compound  symmetry  system  theory  remark  electron affinity [eV]
CrSCl  P3m1  sheet, 1 layer  DFT-HSE06  doubtful  4.66
(100)-oriented As1 N1 Sr2 Zn1 surface  P2_1/m, No. 11  t_film = 13.0 Å  DFT-r2SCAN  -  1.44
(11-20)-oriented Ga2 In3 P1 Sb4 surface  R3m, No. 160  t_film = 8.8 Å  DFT-PBEsol  -  3.99
Cl6 Mg1 Mn2  C2/m, No. 12  two-dimensional (2D) nanosheet, 1 ML  r2SCAN+rVV10  not the ground state  3.87
(110)-oriented C1 Ge1 Si1 surface  I4_1md, No. 109  t_film = 4.7 Å  DFT-PBEsol  -  3.23
(100)-oriented Hg5 Se3 Te2 surface  Imm2, No. 44  t_film = 8.9 Å  DFT-PBEsol  doubtful: the cells may differ in a second way, such as a distortion that only some of them made, so their differences needn't come from the stated change  4.52
(110)-oriented Ba1 N1 O1 Y1 surface  Pca2_1, No. 29  t_film = 10.9 Å  DFT-PBEsol  -  1.04
Cd3Hg2STe4  P1  (010) surface, 9.0 Å film  DFT-HSE06  -  3.90
(11-20)-oriented Al2 Mo1 N4 W1 surface  P3m1, No. 156  t_film = 6.0 Å  r2SCAN+SOC  -  3.53
(110)-oriented Hf1 Se4 Ti1 surface  Imma, No. 74  t_film = 7.7 Å  DFT-r2SCAN  -  5.31
(100)-oriented As2 Ga1 In4 Sb3 surface  I-4m2, No. 119  t_film = 4.4 Å  DFT-PBEsol  -  4.29
VSnPtSe6  Cm  sheet, 1 layer  DFT (LDA)  doubtful  5.10
Ge1 O3 Sn1  P2_1/c, No. 14  two-dimensional (2D) nanosheet, 1 ML  r2SCAN+rVV10  -  3.35
(100)-oriented As1 Hg1 Sb1 Sr2 surface  Cmc2_1, No. 36  t_film = 9.2 Å  TASK  -  2.14
Be1 Ge1 N2  -  (110) surface slab, thickness ≈ 7 Å, indices referred to the ordered cell, Mg substituted for the outermost Be  DFT-PBEsol  -  3.12
(100)-oriented N4 Sc4 Ti1 surface  I4/m, No. 87  t_film = 3.5 Å  HISS  doubtful  1.95